Calculated properties

At the r2SCAN+rVV10 level, the band of the bend of OH bonded to Si (mixed with the Si-O stretch of OH bonded to Si; the lower in wavenumber of 2 such; one mode per cell) at the reacting site after the step O-H* + SiMe3(OMe) → O-SiMe2(OMe)* + CH4 on Q³ α-cristobalite SiO₂(101) surface (4.9 SiOH nm⁻²) (cell area 1.6 nm²) (remark: such values missed their lab check in r2SCAN+rVV10; the product may have lower forms) shows a harmonic wavenumber of 887 cm-1.
At the HSE06 level, zinc on the aluminum site near the interface of a-Al₂O₃ on a-InGaZnO₄ (5.0 Å deep in the a-Al₂O₃ layer measured from interface 1, bonded to 5 O) (remark: one site in one model) shows a net spin moment (charge state -1) of 0.00 μB, a length of the Zn atom's shortest bond, to O (charge state -1) of 1.922 Å and an intrinsic atomic orbital (IAO) charge of the Zn atom (charge state -1) of 1.56 e.
At the rev-vdW-DF2 level, the NH adsorbate on the NiAl(110) slab with mixed Al–Ni termination and a pre-existing adlayer of 5.3 Al(CH₃) units per nm² (surface cell area 0.94 nm²) (remark: an adsorbed state may be short-lived) shows a net Bader charge on the adsorbate of -1.31 e, a work function change on adsorption of -0.13 eV and a highest harmonic wavenumber of the adsorbate of 3333 cm-1.
At the HSE06 on r2SCAN geometries level, an In atom (neighbours O at 2.04, 2.14, 2.17 and 2.51 Å; H at 1.73 Å; nearest metal Ga at 3.22 Å; 1.73 Å from the defect) at an O vacancy holding two H (charge 0; as two H on metals; the missing O was bonded to 2 In and 1 Ga; nearest metals Ga at 1.7 Å, In at 2.2 Å, In at 2.2 Å, In at 3.6 Å and Ga at 3.7 Å) in a-In-Ga-O (cation ratio In:Ga = 1:1) (remark: such values missed their lab check, which had only other elements; a learned potential made the glass) shows a quadrupole coupling C_Q of ¹¹⁵In of -461 MHz and a field-gradient asymmetry η of 0.23.
At the harmonic transition-state theory on rev-vdW-DF2 level, the reaction (CH3)2NNH2* → N(CH3)2* + NH2* on Mo(110) precovered with 2.7 CH2CHCH2 per nm² (1.12 nm² cell) (remark: this method missed its lab check on clean surfaces' barriers; the layer rearranges into a higher form than its reference, and a lower one may exist; any barrier to entering the layer is left out; may be too fast, as any rise to the separated fragments isn't counted) shows a log10 of the reaction probability per collision from the gas (300 °C, if the layer doesn't block it) of -0.1.
According to HISS, an Os_Ti center in rutile (TiO₂) (total spin moment of 0 μB in the +4 charge state and 1 μB in the +3 charge state) (remark: an unsure charge correction; depends on the cell's size; such values missed their lab check) has a relaxation energy (charge +4, from the geometry of charge +3) of 0.92 eV, a Huang Rhys factor (charge +4, from the geometry of charge +3) of 24, an effective phonon energy (charge +4, along the +4/+3 configuration coordinate) of 31 meV, a relaxation energy (charge +3, from the geometry of charge +4) of 0.92 eV, a Huang Rhys factor (charge +3, from the geometry of charge +4) of 25 and an effective phonon energy (charge +3, along the +4/+3 configuration coordinate) of 30 meV.
According to RPBE//rev-vdW-DF2, CH₃CH₂OH* → CH₃CH₂O* + H* on Ru(0001) precovered with 2.9 CH₂CHCH₂/nm² (surface cell area 1.02 nm²) (remark: it binds differently on the clean surface) has an energy of the transition state less that on the clean surface, both relative to the gas of 0.16 eV.
According to RPBE//rev-vdW-DF2, the reaction 31 Ni(Me-amd)2(g) + 12 SiHCl3(g) → Ni31Si12(s) + 62 CH3NC(CH3)NCH2(g) + 19 H2(g) + 36 HCl(g) (Me-amd: N,N'-dimethylacetamidinate) (remark: this method missed its lab check, putting depositions too far uphill) has an electronic reaction energy of 51.51 eV, a reaction free energy with each gas at 1 bar (200 °C) of -10.04 eV, a reaction free energy with each gas at 1 bar (300 °C) of -20.79 eV and a reaction free energy with each gas at 1 bar (400 °C) of -31.58 eV.
According to PBEsol on HSE06 geometries, B_C–Al_Si in 4H-SiC (4H polytype, charge -1, spin 1/2, on the hexagonal site of Si and the quasi-cubic site of C, about Cs symmetry, nucleus: C with 3 Si at 1.85 to 1.86 Å and 1 Al at 1.96 Å, 3.27 Å from the atom with the most spin, mean of 2 alike) has an isotropic ¹³C hyperfine coupling a of 7.91 MHz, an axial ¹³C hyperfine coupling b (A∥ = a + 2b) of 5.00 MHz and a net spin on the atom (in its Voronoi cell) of 0.046 electrons.
According to HSE06 on r2SCAN geometries, an O atom (bonded to 2 In and 1 Ga; 2.91 Å from the defect) at an O vacancy (charge 0; the missing O was bonded to 3 Ga; nearest metals Ga at 1.5 Å, In at 2.2 Å, Ga at 2.8 Å, Ga at 2.9 Å and Ga at 3.4 Å) in a-In-Ga-O (cation ratio In:Ga = 1:2) (remark: such values missed their lab check; a learned potential made the glass) has a quadrupole coupling C_Q of ¹⁷O of -3.88 MHz.
At the r2SCAN + harmonic transition-state theory level, C migration by the interstitial mechanism in NbN [P-6m2] (at rest C takes a site of N and pushes that atom out, in the fastest direction, within the (001) plane) (remark: not checked against measurements; most of the impurity would be trapped at vacancies, so a measured diffusivity would be lower) shows a log10 of the diffusivity in m²/s (100 °C) of -35.2, a log10 of the diffusivity in m²/s (400 °C) of -22.3, a log10 of the diffusivity in m²/s (800 °C) of -16.3, an activation energy of diffusion (Arrhenius slope at 400 °C) of 2.14 eV and a log10 of the diffusion prefactor D0 in m²/s (400 °C) of -6.3.
At the HSE06 on r2SCAN geometries level, an O atom (bonded to 2 Ga and 1 Zn; 3.11 Å from the defect) at an O vacancy holding one H (charge +1; as H on metal; the missing O was bonded to 2 Ga and 1 Zn; nearest metals Ga at 2.1 Å, Zn at 2.4 Å, Ga at 2.5 Å, Ga at 2.6 Å and Zn at 3.2 Å) in a-Ga-Zn-O (cation ratio Ga:Zn = 2:1) (remark: such values missed their lab check; a learned potential made the glass) shows a quadrupole coupling C_Q of ¹⁷O of 5.54 MHz.
According to r2SCAN, Ti on Hf's site next to interstitial Li in monoclinic HfO2 [P21/c] (charge +1, atom: Ti with 7 O at 1.91 to 2.49 Å and 1 Li at 2.37 Å, part of the defect) has a Bader charge of Ti (ground state) of 2.29 e.
According to r2SCAN, vacancy-mediated Os diffusion in ZrC [Fm3̄m, cubic] (C-site substitutional–vacancy pair, vacancy also on the C site) (remark: not checked against measurements; activation energies built on it missed their lab check) has a migration barrier (in all three dimensions) of 2.29 eV and a top of the highest hop in which the guest moves (above the lowest guest-vacancy pair) of 2.29 eV.
According to RPBE ΔSCF on r2SCAN+rVV10 geometries, a Cl atom (bonded to Sn, and to Ir of the surface; one of 2 alike) of intact adsorbed SnCl4 on O-covered Ir(111) (0.25 ML, fcc sites, 2×2) (coverage 0.98 × 10¹⁴ cm⁻²) (remark: its lab check passed, but had no case like this; at best metastable, as a reacted form is lower) has a core-level Cl 2p3/2 binding energy (from the Fermi level, calibrated to one measured line) of 197.75 eV.
According to CCSD(T)//ωB97X-D3(BJ), the gas-phase dissociative electron attachment e⁻ + Ge(iPr)Cl₃ → GeCl₃⁻ + iPr (remark: not checked against measurements) has a thermochemical threshold energy at 0 K of -0.55 eV.
According to HSE06, a Pd_Si center in beta-Si₃N₄ (charge -1, spin 3/2, about Cs symmetry, nucleus: Si with 4 N at 1.68 to 1.75 Å, 2.96 Å from the atom with the most spin) (remark: the ground state is unsure; the isotropic part lacks core polarization) has an isotropic ²⁹Si hyperfine coupling a of 2.19 MHz and an axial ²⁹Si hyperfine coupling b (A∥ = a + 2b) of 0.40 MHz.
At the r2SCAN ΔSCF level, Zn_Ga–C_O in beta-Ga₂O₃ [C2/m, monoclinic] (charge +3, on the O site with 3 Ga at 1.84 to 1.94 Å and the Ga site with 4 O at 1.84 to 1.87 Å, atom: C with 3 O at 1.28 to 1.31 Å, part of the defect) (remark: such values missed their lab check; less sure, as charge may have moved towards the hole) shows a core-level C 1s binding-energy shift (relative to interstitial C at charge +4) of -0.64 eV and a final-state (screening) part of the C 1s shift (relative to interstitial C at charge +4) of 0.13 eV.
At the DLPNO-CCSD(T)/CBS//B3LYP-D4 plus ωB97M-V/SMD solvation level, the aqueous cleavage of the Si-O bond of Si(OH)F2-OSiH3 (a cluster model of SiO2) by HF (4 further explicit waters, etchant at 1 mol/L, an alternative to the lowest path found, associative path) (remark: this method missed its lab check) shows a Gibbs energy barrier at 25 °C (largest rise from the reactants or any minimum reached first) of 49.1 kJ/mol.
At the ωB97M-V/SMD//B3LYP-D4 level, silicon nitride cluster Si(NH₂)F₂-N(SiH₃)₂, first transition state of aqueous Si-N bond cleavage by HF₂⁻ with NH₄⁺ (3 further explicit waters, etchant at 1 mol/L, its parts already together, associative path; at this point: Si-F forms and H transfer) shows a Si-N Wiberg bond order (bond to the leaving group) of 0.78, an intrinsic atomic orbital charge on the central Si of 1.92 e, an intrinsic atomic orbital charge on the leaving N of -1.34 e and a Si-F Wiberg bond order (forming bond) of 0.13.
At the r2SCAN level, a Zn atom (bonded to 4 O; 3.65 Å from the defect) at interstitial H (charge -1; as a hydroxyl; nearest metals Zn at 2.5 Å, Zn at 2.5 Å, In at 2.7 Å, In at 2.9 Å and Zn at 3.0 Å) in a-In-Zn-O (cation ratio In:Zn = 1:2) (remark: such values missed their lab check; a learned potential made the glass; it may ionize in a larger cell; metals trap two of the electrons, and in HSE06 such forms are almost never as stable as charge +1; includes a lasting rearrangement of the glass) shows a quadrupole coupling C_Q of ⁶⁷Zn of 10.8 MHz and a field-gradient asymmetry η of 0.87.
According to HISS, C on Si's site near the interface of pseudomorphic Si0.75Ge0.25 on Si(001) (depth in Si₀.₇₅Ge₀.₂₅ = 3.4 Å, relative to interface 1) (remark: one site in one model; shallow levels aren't counted) has a stable charge across the gap of Si0.75Ge0.25 of 0.00 e.
According to r2SCAN, one impact of a neutral 50 eV Ar atom on F-Si(100)(2×1) with one Si-F bond on each dimer atom (incident at 55° from the normal, on a line that passes 1.84 Å from F 1.5 Å above the top and 1.23 Å from F 1.5 Å above the top, slab at 0 K) (remark: not checked against measurements; one trajectory, not a mean) has a lasting energy change (of the relaxed slab and whatever left it, at rest, over the untouched slab and the free projectile) of 9.38 eV.
According to DD-PBE0 on HSE06 geometries, Hᵢ–V_P in zinc-blende GaP [F4̄3m, cubic] (charge +1, spin 1/2, about Cs symmetry, nucleus: Ga with 1 H at 1.60 Å and 3 P at 2.35 to 2.36 Å, 3.91 Å from the atom with the most spin) (remark: this charge is never the stable one; the isotropic part lacks core polarization) has an isotropic ⁶⁹Ga hyperfine coupling a of 433 MHz and an axial ⁶⁹Ga hyperfine coupling b (A∥ = a + 2b) of 16.8 MHz.